Relaxed structures from a DFT study of the etch step *NH + HF(g) → F (on 1 Zr) + *NH-H (HF splitting its H-F bond; once the site has reacted with 1 HF) on bare ZrN(100)

They can include metastable forms and reference structures, such as a clean host or a free molecule. Learned potentials proposed many of the starting structures, and made any amorphous part.

A slab (FHN52Zr52), relaxed in r2SCAN+rVV10 with the first 52 atoms held:
106
Lattice="11.6696 0 0 0 11.6696 0 0 0 25" pbc="T T F"
N 0 0 6
Zr 2.244 0.449 6
N 4.488 0.898 6
Zr 6.732 1.347 6
N 8.977 1.795 6
Zr 11.221 2.244 6
N 1.795 2.693 6
Zr 4.04 3.142 6
N 6.284 3.591 6
Zr 8.528 4.04 6
N 10.772 4.488 6
Zr 1.347 4.937 6
N 3.591 5.386 6
Zr 5.835 5.835 6
N 8.079 6.284 6
Zr 10.323 6.732 6
N 0.898 7.181 6
Zr 3.142 7.63 6
N 5.386 8.079 6
Zr 7.63 8.528 6
N 9.874 8.977 6
Zr 0.449 9.425 6
N 2.693 9.874 6
Zr 4.937 10.323 6
N 7.181 10.772 6
Zr 9.425 11.221 6
Zr 0 0 8.289
N 2.244 0.449 8.289
Zr 4.488 0.898 8.289
N 6.732 1.347 8.289
Zr 8.977 1.795 8.289
N 11.221 2.244 8.289
Zr 1.795 2.693 8.289
N 4.04 3.142 8.289
Zr 6.284 3.591 8.289
N 8.528 4.04 8.289
Zr 10.772 4.488 8.289
N 1.347 4.937 8.289
Zr 3.591 5.386 8.289
N 5.835 5.835 8.289
Zr 8.079 6.284 8.289
N 10.323 6.732 8.289
Zr 0.898 7.181 8.289
N 3.142 7.63 8.289
Zr 5.386 8.079 8.289
N 7.63 8.528 8.289
Zr 9.874 8.977 8.289
N 0.449 9.425 8.289
Zr 2.693 9.874 8.289
N 4.937 10.323 8.289
Zr 7.181 10.772 8.289
N 9.425 11.221 8.289
Zr 2.242 0.442 10.583
N 4.49 0.903 10.594
Zr 6.733 1.349 10.57
N 8.973 1.798 10.596
Zr 11.222 2.234 10.589
N 1.794 2.703 10.6
Zr 4.039 3.142 10.572
N 6.283 3.592 10.6
Zr 8.525 4.042 10.572
N 10.773 4.488 10.604
Zr 1.345 4.956 10.567
N 3.591 5.387 10.605
Zr 5.835 5.836 10.571
N 8.088 6.283 10.605
Zr 10.341 6.741 10.571
Zr 3.118 7.626 10.571
N 5.378 8.079 10.602
Zr 7.641 8.529 10.587
N 9.881 8.977 10.598
Zr 0.451 9.413 10.588
N 2.689 9.866 10.598
Zr 4.926 10.325 10.587
N 7.177 10.774 10.592
Zr 9.432 11.221 10.582
N 0.004 11.659 10.595
N 0.894 7.181 10.67
Zr 11.653 0.1 12.767
Zr 4.487 0.912 12.769
Zr 8.965 1.794 12.77
Zr 1.803 2.701 12.768
Zr 6.287 3.591 12.771
Zr 10.751 4.459 12.772
Zr 3.621 5.379 12.769
Zr 8.067 6.274 12.769
Zr 5.411 8.076 12.77
Zr 9.772 8.973 12.765
Zr 2.787 9.904 12.765
Zr 7.163 10.779 12.77
N 2.245 0.452 12.926
N 6.73 1.354 12.913
N 11.213 2.257 12.945
N 4.048 3.143 12.917
N 8.52 4.04 12.916
N 1.352 4.934 12.904
N 5.834 5.828 12.919
N 10.317 6.729 12.863
N 3.148 7.63 12.862
N 7.625 8.523 12.945
N 4.943 10.327 12.939
N 9.422 11.224 12.921
Zr 0.917 7.061 12.994
N 0.439 9.469 13.007
H 0.48 9.256 14.014
F 0.848 7.424 14.96

A slab (F2H2N52Zr52), relaxed in r2SCAN+rVV10 with the first 52 atoms held:
108
Lattice="11.6696 0 0 0 11.6696 0 0 0 25" pbc="T T F"
N 0 0 6
Zr 2.244 0.449 6
N 4.488 0.898 6
Zr 6.732 1.347 6
N 8.977 1.795 6
Zr 11.221 2.244 6
N 1.795 2.693 6
Zr 4.04 3.142 6
N 6.284 3.591 6
Zr 8.528 4.04 6
N 10.772 4.488 6
Zr 1.347 4.937 6
N 3.591 5.386 6
Zr 5.835 5.835 6
N 8.079 6.284 6
Zr 10.323 6.732 6
N 0.898 7.181 6
Zr 3.142 7.63 6
N 5.386 8.079 6
Zr 7.63 8.528 6
N 9.874 8.977 6
Zr 0.449 9.425 6
N 2.693 9.874 6
Zr 4.937 10.323 6
N 7.181 10.772 6
Zr 9.425 11.221 6
Zr 0 0 8.289
N 2.244 0.449 8.289
Zr 4.488 0.898 8.289
N 6.732 1.347 8.289
Zr 8.977 1.795 8.289
N 11.221 2.244 8.289
Zr 1.795 2.693 8.289
N 4.04 3.142 8.289
Zr 6.284 3.591 8.289
N 8.528 4.04 8.289
Zr 10.772 4.488 8.289
N 1.347 4.937 8.289
Zr 3.591 5.386 8.289
N 5.835 5.835 8.289
Zr 8.079 6.284 8.289
N 10.323 6.732 8.289
Zr 0.898 7.181 8.289
N 3.142 7.63 8.289
Zr 5.386 8.079 8.289
N 7.63 8.528 8.289
Zr 9.874 8.977 8.289
N 0.449 9.425 8.289
Zr 2.693 9.874 8.289
N 4.937 10.323 8.289
Zr 7.181 10.772 8.289
N 9.425 11.221 8.289
Zr 2.246 0.434 10.582
N 4.488 0.899 10.599
Zr 6.731 1.347 10.572
N 8.972 1.8 10.595
Zr 11.22 2.238 10.587
N 1.794 2.695 10.599
Zr 4.037 3.139 10.57
N 6.282 3.591 10.6
Zr 8.526 4.042 10.571
N 10.771 4.487 10.598
Zr 1.345 4.953 10.58
N 3.591 5.392 10.605
Zr 5.835 5.834 10.571
N 8.082 6.281 10.598
Zr 10.332 6.74 10.582
N 0.894 7.185 10.639
Zr 3.125 7.637 10.567
N 5.381 8.079 10.602
Zr 7.64 8.529 10.585
N 9.885 8.982 10.597
Zr 0.454 9.423 10.575
N 2.69 9.868 10.641
Zr 4.921 10.323 10.581
N 7.172 10.771 10.593
Zr 9.428 11.222 10.582
N 0.005 11.661 10.598
Zr 11.645 0.111 12.761
Zr 4.489 0.915 12.771
Zr 8.96 1.797 12.77
Zr 1.801 2.714 12.77
Zr 6.284 3.591 12.771
Zr 10.761 4.468 12.773
Zr 3.61 5.375 12.767
Zr 8.074 6.273 12.77
N 3.157 7.618 12.829
Zr 5.414 8.068 12.768
Zr 9.761 8.965 12.761
Zr 7.161 10.78 12.768
N 2.239 0.447 12.907
N 6.729 1.355 12.917
N 11.212 2.258 12.942
N 4.047 3.141 12.917
N 8.519 4.04 12.914
N 1.354 4.932 12.932
N 5.835 5.826 12.916
N 10.322 6.738 12.907
Zr 0.915 7.072 12.873
N 7.617 8.522 12.946
Zr 2.799 9.892 12.873
N 4.941 10.325 12.93
N 9.423 11.224 12.921
N 0.419 9.445 12.957
H 0.453 9.422 13.982
F 1.185 7.56 15.042
F 2.453 9.46 15.042
H 1.867 8.476 15.119

A slab (F2H2N52Zr52), relaxed in r2SCAN+rVV10 with the first 52 atoms held:
108
Lattice="11.6696 0 0 0 11.6696 0 0 0 25" pbc="T T F"
N 0 0 6
Zr 2.244 0.449 6
N 4.488 0.898 6
Zr 6.732 1.347 6
N 8.977 1.795 6
Zr 11.221 2.244 6
N 1.795 2.693 6
Zr 4.04 3.142 6
N 6.284 3.591 6
Zr 8.528 4.04 6
N 10.772 4.488 6
Zr 1.347 4.937 6
N 3.591 5.386 6
Zr 5.835 5.835 6
N 8.079 6.284 6
Zr 10.323 6.732 6
N 0.898 7.181 6
Zr 3.142 7.63 6
N 5.386 8.079 6
Zr 7.63 8.528 6
N 9.874 8.977 6
Zr 0.449 9.425 6
N 2.693 9.874 6
Zr 4.937 10.323 6
N 7.181 10.772 6
Zr 9.425 11.221 6
Zr 0 0 8.289
N 2.244 0.449 8.289
Zr 4.488 0.898 8.289
N 6.732 1.347 8.289
Zr 8.977 1.795 8.289
N 11.221 2.244 8.289
Zr 1.795 2.693 8.289
N 4.04 3.142 8.289
Zr 6.284 3.591 8.289
N 8.528 4.04 8.289
Zr 10.772 4.488 8.289
N 1.347 4.937 8.289
Zr 3.591 5.386 8.289
N 5.835 5.835 8.289
Zr 8.079 6.284 8.289
N 10.323 6.732 8.289
Zr 0.898 7.181 8.289
N 3.142 7.63 8.289
Zr 5.386 8.079 8.289
N 7.63 8.528 8.289
Zr 9.874 8.977 8.289
N 0.449 9.425 8.289
Zr 2.693 9.874 8.289
N 4.937 10.323 8.289
Zr 7.181 10.772 8.289
N 9.425 11.221 8.289
Zr 2.228 0.447 10.569
N 4.483 0.898 10.589
Zr 6.74 1.348 10.573
N 8.987 1.787 10.591
Zr 11.227 2.231 10.567
N 1.794 2.708 10.594
Zr 4.038 3.141 10.566
N 6.274 3.594 10.588
Zr 8.522 4.024 10.581
N 10.771 4.488 10.598
Zr 1.344 4.959 10.559
N 3.59 5.391 10.6
Zr 5.831 5.837 10.561
N 8.082 6.271 10.588
Zr 10.336 6.747 10.572
Zr 3.111 7.628 10.564
N 5.372 8.071 10.592
Zr 7.638 8.528 10.589
N 9.881 8.982 10.591
Zr 0.442 9.423 10.571
N 2.689 9.874 10.602
Zr 4.94 10.321 10.596
N 7.189 10.777 10.587
Zr 9.443 11.22 10.587
N 0.889 7.189 10.673
N 0.005 11.66 10.677
Zr 4.482 0.918 12.761
Zr 8.932 1.884 12.76
Zr 1.822 2.739 12.757
Zr 6.271 3.588 12.764
Zr 10.757 4.484 12.761
Zr 3.617 5.381 12.764
Zr 8.05 6.248 12.76
Zr 5.41 8.068 12.762
Zr 9.764 8.848 12.75
Zr 2.803 9.878 12.764
Zr 7.072 10.761 12.764
N 2.257 0.461 12.902
N 6.732 1.352 12.919
N 11.217 2.261 12.898
N 4.05 3.154 12.917
N 8.516 4.043 12.937
N 1.358 4.94 12.9
N 5.822 5.823 12.91
N 10.316 6.719 12.876
N 3.144 7.624 12.858
N 0.441 9.429 12.912
Zr 0.111 0.157 12.952
Zr 0.926 7.073 13.012
N 7.614 8.515 12.952
N 4.929 10.322 12.958
N 9.381 11.212 12.992
H 0.395 9.447 13.942
H 9.632 11.197 13.991
F 11.477 11.43 14.903
F 0.848 7.408 14.961
